| crystal | symmetry | case | functional | remark | result |
|---|---|---|---|---|---|
| otherwise H-covered Si(110) | - | band of the umbrella of GeH3 bonded to Si (one mode per cell) at the reacting site before the step GeH3* → GeH* + H2(g) (at two bonded surface atoms (Si-GeH3 and Si-H)), 1.3 nm² cell | PBEsol | - | harmonic frequency ω 741 cm^-1 |
| rs-MgO (16-f.u. supercell, 4 Mg replaced with Be) | - | single SQS, (111) film under -2% biaxial strain, space group P1, pseudocubic axes a ≤ b ≤ c | LDA | not checked against measurements; for one orientation of the dopants | cell length a 4.055 Å; b 4.067 Å; cell parameter along the c axis 4.142 Å; V/f.u. 17.06 Å3; largest absolute difference between a cell angle and 90° 2.1 deg |
| amorphous Si3N4 surface with 4.3 NH2 nm⁻² and 4.3 NH nm⁻² | - | reaction [C2H3O2]* + HfCp(NMe2)3 → NMe2* + [C2H3O2]Hf(C5H5)(NMe2)2 (HfCp(NMe2)3 = (cyclopentadienyl)tris(dimethylamido)hafnium) at a full inhibitor layer of acetic acid (bound by AcOH + NH2* → C2H3O2* + NH3; 4.3 per nm²), less one molecule per cell,, in-plane cell area 1.16 nm² | ωB97M-V//r2SCAN+rVV10 | not checked against measurements; its edge-sharing tetrahedra may be unusually reactive; one patch of a glass that a learned potential made; the separated products may be too high; the slab has a lower form | ΔE_rxn (separated reactants → separated products) -0.92 eV |
| OH-terminated α-cristobalite SiO2(101), 4.9 single SiOH/nm² | - | reaction O-AlMeCl* + NH3 → O-AlCl(NH2)* + CH4 (co-reactant's ligand exchange; following O-H* + AlMe2Cl → O-AlMeCl* + CH4; the grafted Al is bonded to one O and one OH of the surface), in-plane supercell area 1.63 nm² | HSE06-D3(BJ)//r2SCAN+rVV10 | not checked against measurements | ΔE_ads before reaction (negative if bound) -1.29 eV; ΔE_rxn from the separated reactants to the separated products -0.84 eV; reaction energy at the most stable site found, from separated reactants to separated products -1.03 eV; product-complex energy relative to the separated reactants (products adsorbed, not yet desorbed) -1.03 eV; E_des (product) 0.18 eV |
| wurtzite GaN with 25% Sc on the cation sublattice | - | (0001) film, biaxial strain ε = -3%, one Ga36Sc12N48 quasirandom cell, no domain walls | r2SCAN+rVV10 | not checked against measurements | elastic stiffness constant C11 333 GPa; elastic stiffness constant C12 170 GPa; elastic stiffness constant C13 133 GPa; elastic stiffness constant C33 342 GPa; elastic stiffness constant C44 66 GPa |
| surface step CH3CCCCH3* + O* → CH3CCCCH2* + OH* on the (110) face of molybdenum | - | - | optB88-vdW//rev-vdW-DF2 | the same calculation in rev-vdW-DF2 missed its lab check | activation energy relative to the separately adsorbed reactants 1.54 eV |
| dissociation of Ta(NH)F5* into Ta(NH)F4* and F* on N-terminated ε-TaN(10-11) | - | - | rev-vdW-DF2 | the barrier may be far too high, as the path may not begin at the reactant's lowest pose | tantalum-fluorine distance in the activated complex (bond being broken) 2.55 Å; TS imaginary mode frequency with a frozen slab (absolute value) 71 cm^-1; Q_ads^TS (Bader, net) -1.55 e; ZPE correction to Ea,fwd -0.04 eV |
| Al(CH3CH(CH2)CH3)2(Cp)* → Al(CH3CH(CH2)CH3)(Cp)* + CH3CH(CH2)CH3* on the Al/Rh-terminated RhAl(110) surface | - | - | harmonic transition-state theory on optB88-vdW//rev-vdW-DF2 | the same calculation in rev-vdW-DF2 missed its lab check on barriers | log10 of the rate constant of the forward reaction in s⁻¹ at 200 °C 6.0; log10 of the rate constant of the forward reaction in s⁻¹ at 300 °C 7.0; log10 of the rate constant of the forward reaction in s⁻¹ at 400 °C 7.8; lg(k_rev/s⁻¹) at 300 °C, site-normalised, unit coverages 6.0; log10 of the reaction probability per incident gas molecule at 300 °C 0.0 |
| amorphous 1:3:2 indium-gallium-zinc oxide | - | O atom (bonded to 2 Ga and 1 Zn; 2.48 Å from the defect) at an O vacancy holding one H (charge -1; as H on metal; the missing O was bonded to 1 In and 3 Ga; nearest metals Ga at 1.8 Å, Ga at 2.2 Å, In at 2.2 Å, Ga at 2.4 Å and Ga at 3.0 Å) | HSE06 on r2SCAN geometries | such values missed their lab check; a learned potential made the glass; metals trap two of the electrons, and in HSE06 such forms are almost never as stable as charge +1; includes a lasting rearrangement of the glass; the sign means little, as η is near 1 | ¹⁷O quadrupole coupling constant (C_Q) 5.43 MHz |
| wurtzite ZnO | P63mc | Ag on Zn's site, charge 0, spin 1/2, about C3v symmetry, nucleus: O with 3 Zn at 1.93 to 1.95 Å and 1 Ag at 2.21 Å, 2.21 Å from the atom with the most spin, mean of 3 alike | r2SCAN on HSE06 geometries | - | ¹⁷O quadrupolar coupling constant CQ 1.24 MHz; ∫(ρ↑ − ρ↓) dV over the atom's Voronoi cell 0.069 electrons |
| the gas-phase reaction AlF3(thf) → AlF3 + THF | - | thf: tetrahydrofuran | ωB97M-V//PBE0-D3(BJ) | this method missed its lab check | bond dissociation energy at 298 K (as an enthalpy) 161.2 kJ mol⁻¹; ΔG_rxn at 298 K and 1 bar 117 kJ mol⁻¹; ΔG_rxn at 500 K and 1 bar 85 kJ mol⁻¹; ΔG_rxn at 700 K and 1 bar 55 kJ mol⁻¹ |
| Pd_2 cluster on α-Al2O3(0001) hydroxylated with 15.3 bridging OH per nm² | - | energetically preferred flat adsorption geometry | r2SCAN+rVV10 | - | shortest Pd-Pd internuclear distance in the cluster 2.49 Å; distance to the nearest surface O atom 2.20 Å; net Bader charge of the cluster -0.06 e; sum of the Hirshfeld spin moments of the cluster atoms 1.8 μ_B; cluster–support adhesion energy, E_adh (gas-phase cluster fixed in the adsorbed geometry as reference, positive for binding) 1.51 eV |
| attack of HF2⁻, accompanied by NH4⁺, that cleaves the Si–O bond of Si(OSiH3)F2-OSiH3 (a molecular model of SiO2) in water | - | 3 additional explicit water molecules, 1 M preassociated etchant, associative pathway | PBE0-D3(BJ)/SMD//B3LYP-D4 | this method missed its lab check | Gibbs free energy barrier at 25 °C (largest rise from the reactants or any preceding minimum) 41.8 kJ mol⁻¹; log10 of the Eyring rate constant per bond (s⁻¹) at 25 °C and 1 M preassociated etchant 5.5 |
| ZnInGaO4 | R3m | B_In, ordered model, charge state 0, off-center B after relaxation, akin to a vacancy–interstitial complex | HSE06 | its small supercell probably lowers the symmetry | length of each of the 3 shortest B–O contacts, counting neighbors of B and of its unrelaxed position 1.42 Å; B–O stretching force constant for the 3 nearest O atoms among the neighbors of B and of its initial site 16.2 eV/Å²; d(B–O) for the 4th–6th nearest O atoms among those neighbouring B or its original site 3.02 Å; stretching constant k(B–O) for the 4th–6th nearest O among atoms neighboring B or its starting site -0.9 eV/Å² |
| amorphous In-Ga-Zn oxide (In:Ga:Zn = 2:1:2) | - | In atom (with a share of the trapped electrons; neighbours O at 2.09, 2.16, 2.26 and 2.30 Å; nearest metal Ga at 2.59 Å; 3.62 Å from the defect) at an O vacancy holding one H (charge -1; as H on metal; the missing O was bonded to 2 Ga and 1 Zn; nearest metals Zn at 1.7 Å, Ga at 1.8 Å, Ga at 2.6 Å, Zn at 2.9 Å and In at 3.2 Å) | HSE06 ΔSCF on r2SCAN geometries | not checked against measurements; a learned potential made the glass; it may ionize in a larger cell; metals trap two of the electrons, and in HSE06 such forms are almost never as stable as charge +1; includes a lasting rearrangement of the glass; without the cell's charged background, about 0.2 eV higher per unit of positive charge | In 3d core-level shift (CLS) from the mean In binding energy in the pristine film -0.32 eV |
| Fe(CO)3⁻ formation from gaseous Fe(CO)3(N2) by electron-induced dipolar dissociation with loss of N2⁺ | - | - | B2GP-PLYP-D3(BJ)//ωB97X-D3(BJ) | not checked against measurements; spin-contaminated; a ground state's spin is unsure | 0 K thermochemical limit for the reaction 14.44 eV |